Calculated properties

- NbC, (001) film, about 11 Å thick: GGA-PBEsol density of states within about 0.2 eV of the Fermi level 0.371 states/eV per atom
- CoNiCu, (100)-cut slab, thickness ≈ 12 Å, indexed as {0001} in the underlying hexagonal cell, Ir substituted for the outermost Co: r²SCAN density of states within about 0.2 eV of the Fermi level 0.787 states/eV per atom, spin polarisation near the Fermi level -50.46 %, largest spin moment on one atom 1.927 μB
- rhombohedral NbSTe in #160, 2D sheet, thickness of 2 layers: PBE+D3(BJ) (remark: doubtful: the k-mesh, or the interpolation on it, may be too coarse) density of states within about 0.2 eV of the Fermi level 1.084 states/eV per atom
- rhombohedral CdSnSbBi (11-20) surface in #160, slab thickness = 9.4 Å: GGA-PBEsol (remark: doubtful) density of states within about 0.2 eV of the Fermi level 0.155 states/eV per atom
- cubic Mg3La (110) surface in #225, slab thickness = 10.5 Å: GGA-PBEsol density of states within about 0.2 eV of the Fermi level 0.726 states/eV per atom
- tetragonal LaCuSb2 (100) surface in #129, slab thickness = 6.6 Å: GGA-PBE (remark: doubtful) density of states within about 0.2 eV of the Fermi level 0.533 states/eV per atom
- fcc Fe in Fm-3m, (001) surface, 5.2 Å film: GGA-PBE (remark: not the ground state) density of states within about 0.2 eV of the Fermi level 0.951 states/eV per atom, spin polarisation near the Fermi level -40.81 %, largest spin moment on one atom 2.680 μB
- La2HgPbSi2 in Imm2, (010) surface, 9.1 Å film: DFT-LDA density of states within about 0.2 eV of the Fermi level 0.401 states/eV per atom